{"compound": "trigonal ordered In0.5Ga0.5N", "space_group": "P3m1", "method": "SevenNet-l3i5 (machine-learned potential)", "cell volume per atom [Å³/atom]": 13.9}